Calculated properties

GeTi (space group Pnma), with the lattice vectors of ZrGe
functional: LDA
DOS near EF (about ±0.2 eV): 0.488 states/eV per atom

ClFRb (space group I4/mmm), with the lattice vectors of CsClF
functional: DD-r2SCANH
theoretical minimum direct energy gap: 7.242 eV

GaO3Y (space group R-3c)
functional: HSE06
lowest zone-center optical phonon frequency (negative if imaginary): -118.6 1/cm

AlGa2N2Sb (space group Cm)
functional: PBEsol
formation energy per atom: -0.3 eV/atom

B2NiPt (space group Pmn2_1)
functional: PBEsol
lowest zone-center optical phonon frequency (negative if imaginary): 98.53 1/cm
e-ph coupling constant: 0.458
electron MFP at room temperature: 4.755 nm

SiGe9 (space group I-4m2)
functional: r2SCAN0
theoretical band-gap energy: 1.7 eV

C2HgN2S2 (space group P2_1/c)
functional: PET-MAD-S 1.6+D3(BJ) (machine-learned potential)
formation energy per atom: 0.2 eV/atom
experimental value: C2HgN2S2 (thiocyanate, C2/m): formation enthalpy 48 kcal/mol (single crystal)

BaSr4Te5 (space group I4/mmm)
functional: PBEsol
electron band mass: 0.35 m_0

MgSc2In (space group Cmcm)
functional: r²SCAN
DOS near EF (about ±0.2 eV): 0.711 states/eV per atom

Au2BaMgO8V2 (space group P-3)
functional: PBEsol
electron band mass: 0.82 m_0

HfAuIn (space group F-43m)
functional: PBEsol
cell volume per atom: 22 Å3/atom

Ba3Sr (space group P-6m2)
functional: HSE06
DOS near EF (about ±0.2 eV): 1.242 states/eV per atom